DFT results

* Mg4AlSb (R-3m, rhombohedral): GGA-PBEsol lattice constant a 4.688 Å, lattice constant c 23.65 Å, density 2.722 g/cm³, mean distance to the nearest neighbour 2.804 Å, shortest distance between two atoms 2.735 Å
* low cristobalite (silicon dioxide), neutral missing O atom (v_O), supercell size: 24 atoms, chemical potential limit: O-rich: SevenNet-l3i5 (machine-learned potential) formation energy 5.26 eV
* (110)-oriented B2 TiCo surface (Pm-3m, cubic), 8.4 Å slab: vdW-DF density of states within about 0.2 eV of the Fermi level 0.864 states/eV per atom, spin polarisation near the Fermi level 7.24 %, largest spin moment on one atom 0.342 μB
* Na4Ag3AuTe2Se2 (Fmm2, orthorhombic): GGA-PBE (remark: doubtful: it includes the strain energy of another functional's geometry) energy of mixing from Na2Ag2TeSe and Na2Au2TeSe in the P4mm structure -6.226 meV/atom
* (100)-oriented R-niobia surface (C2/m, monoclinic), 19.3 Å slab: HSE06@PBE theoretical band gap 3.27 eV [lab value: bulk Nb2O5 (orthorhombic, Pbam): band gap 3.5 eV]
* Al2PAs (R3m), (11-20) surface, 3.9 Å film: GGA-PBEsol surface energy 0.72 J/m2
* Sc2In2Al3GaO12 (R3, rhombohedral): LDA (remark: doubtful: it includes the strain energy of another functional's geometry) energy of mixing from ScInAl2O6 and ScInGa2O6 in the R3 structure 2.669 meV/atom
* Zr5CN4 (C2/m, monoclinic), neutral missing N atom (v_N) (site 2 of 2), 30-atom host supercell, chemical potentials taken from the elemental phases: SevenNet-0 (machine-learned potential) formation energy 3.23 eV
* (111)-oriented alpha′-Ag3In surface (Pm-3m, cubic), 4.8 Å slab: GGA-PBE theoretical band gap 0.00 eV
* Sc2InN3 (I4/mmm, tetragonal), neutral missing Sc atom (v_Sc), supercell of 30 atoms: r²SCAN mean outward shift of the defect site's first shell of neighbours 0.164 Å, largest shift of a host atom 0.191 Å
* (111)-oriented cubic rubidium sulphide surface, 4.5 Å slab: HSE06@PBE ionization potential 3.58 eV
* Bi4Sb2Te9, neutral Bi-on-Sb antisite defect (Bi_Sb) in a sheet, supercell of 30 atoms: HSE06@PBE ionization potential 5.49 eV
* (100)-oriented ThCr2Si2-type LaPd2As2 surface, 8.5 Å slab: LDA theoretical band gap 0.00 eV [lab value: bulk LaPd2As2 (ThCr2Si2 type, collapsed tetragonal, I4/mmm): band gap 0 eV (a metal, no gap)]
* Si3C (R3m), (11-20) surface, 5.1 Å film: GGA-PBE work function 5.02 eV
* (11-20)-oriented KGdOSe surface (R3m, rhombohedral), 5.8 Å slab: GGA-PBE ionization potential 4.06 eV
* Li2NbSbO6 (R3, rhombohedral), substitutional Ni impurity at the Li site (Ni_Li) (6-fold site), site fraction 1/8: GGA-PBE lattice constant a 5.197 Å, lattice constant c 13.90 Å, mean distance from the doped site to its 6 nearest neighbours 2.088 Å, change in volume per atom 1.127 %
* (110)-oriented La2AuZn surface (P4/mmm, tetragonal), 8.0 Å slab: GGA-PBE surface energy 0.79 J/m2
* (110)-oriented zinc-blende Si0.5Ge0.5 surface, d_slab = 9.8 Å, hydrogen termination: r²SCAN surface energy relative to the bulk and H2 molecules 0.247 J/m²
* beta-Ga2Se3 (Cc), (010) surface, 18.0 Å film: HSE06@PBE theoretical band gap 2.01 eV [lab value: bulk Ga2Se3 (β, Cc): band gap 1.98 eV (300 K, electrical)]
* Si3GeC2 (Cc), (010) surface, 5.1 Å film: GGA-PBEsol surface energy 1.55 J/m2
* Ag4PdCuSn2 (Pm, monoclinic), substitutional Au impurity at the Pd site (Au_Pd), site fraction 1/4: GGA-PBEsol substitution energy 0.51 eV
* ordered Ge0.5Sn2.5N4 (F-43m, cubic), substitutional Sb impurity at the Sn site (Sb_Sn) (4-fold site), dopant: Sb, 20%: HSE03 (remark: doubtful) net spin moment of the cell 0.036 μB, largest spin moment on one atom 0.010 μB
* Ni2Cu3Al5 (Cm): PET-OMat-S (machine-learned potential) formation energy -0.38 eV/atom
* GeBi2Te4 (R3m, rhombohedral), ultrathin sheet, layer count 2: LDA cleavage energy 0.37 J/m2